DFT results

Compound  Symmetry  System  Method  Remark  Result
Ni3Sn-type MoRh<sub>3</sub>  -  -  r2SCAN  -  shear modulus 142 GPa; Young's modulus 367 GPa
Ca<sub>3</sub>PbSe<sub>4</sub>  Pmmm  -  r2SCAN  -  formation energy -1.90 eV per atom
O<sub>7</sub>SbTl<sub>3</sub>  Cmcm  -  HSE06  -  theoretical least direct gap 0.44 eV
FeO<sub>6</sub>Sb<sub>2</sub>  P4<sub>2</sub>/mnm  face: (0 0 1)  r2SCAN, with faces that a learned potential relaxed and DFT didn't  -  formation energy of a 5 nm particle, from slabs that a learned potential relaxed and DFT didn't -1.441 eV per atom
LaMn<sub>3</sub>O<sub>12</sub>Rh<sub>4</sub>  Im-3  -  HSE06  -  formation energy -1.66 eV per atom
LiO<sub>8</sub>Pa<sub>3</sub>  Pm-3m  neutral O vacancy  r2SCAN  -  change of the net moment by a vacancy 1.78 μB
As<sub>2</sub>Hg  P-3m1  -  r2SCAN+rVV10  -  density 7.22 g/cm³; energy above competing phases 38 meV/atom; cohesive energy 2.25 eV/atom
γ-nickel(II) orthosilicate  -  (311) slab  r2SCAN+U+rVV10  -  surface energy 2.22 J/m²
In<sub>3</sub>Pd<sub>12</sub>Ta  I4/mmm  -  r2SCAN  -  volume 15.8 Å³ per atom
BCCoZr  P4/nmm  -  r2SCAN  the magnetic order is undecided  largest atomic moment 0.14 μB; magnetisation 0.03 T; size of the spin polarisation at Fermi level 29 %; lead of parallel spins over the best other order 1 meV per magnetic atom
Cr<sub>2</sub>W  I4/mmm  (102) slab, spin polarization neglected  r2SCAN  -  surface energy 3.66 J/m²
ZrTe  P-6m2  (10-10) surface, slab: large  r2SCAN  -  adsorption energy of H by r2SCAN -1.36 eV